silicon (001) surface after addition of 3 O and 3 H (geometry 21842a) by PBEsol => E − E_initial -2.56 eV